Within r2SCAN, Cr migration by the interstitial mechanism in BAs in F-43m (zinc-blende, charge 0) (remark: At the highest saddle the closed shell isn't the lowest electronic state; If the spin changes on the way, to 4 unpaired electrons, the barrier in r2SCAN could be as low as 1.86 eV; If the spin changes on the way, to 4 unpaired electrons, the barrier in HSE06 could be as low as 1.51 eV; If the spin changes on the way, to 2 unpaired electrons, the barrier in r2SCAN in the smaller cell could be as low as 2.58 eV) is found to have a migration barrier (in all three dimensions) of 3.48 eV. Al_i diffusion in Ga7AlP8 in #216 (ion charge: 3, path: the easiest) was studied in r2SCAN on a learned potential's paths, where its migration barrier equals 1.23 eV. Within r2SCAN, Ca_i diffusion in wurtzite aluminum nitride in #186 (q=+2) is found to have a migration barrier (within the (0 0 1) plane) of 0.72 eV and a upper bound on the migration barrier (in all three dimensions) of 2.07 eV. Within r2SCAN, Sb_i diffusion in β-silicon nitride in #176 (q=-1) is found to have a migration barrier (along [0 0 1]) of 0.01 eV. Vacancy-assisted diffusion of substitutional nitrogen on oxygen sites in garnet Y3Al5O12 (q=+1) was studied in HSE06 (remark: this method missed its lab check), where its migration barrier (in all three dimensions) equals 1.30 eV. B migration by the interstitial mechanism in SiGe (ordered zinc-blende, charge -1) was studied in RPA+ on HSE06's orbitals (remark: The program warned of gap_may_close), where its migration barrier (in all three dimensions) equals 0.77 eV. Ge_i diffusion in ordered crystalline IGZO in #10 (q=+4) was studied in r2SCAN (remark: In r2SCAN a form with the displaced host atom further from the guest, or the host further rearranged, lies up to 0.9 eV below the lowest compact form), where its migration barrier (along [0 1 0]) equals 1.46 eV, its upper bound on the migration barrier (within the (0 0 1) plane) equals 2.07 eV and its upper bound on the migration barrier (in all three dimensions) equals 2.61 eV. Within HSE06, Ge migration by the interstitial mechanism in Si (diamond-cubic, charge 0) is found to have a migration barrier (in all three dimensions) of 0.56 eV.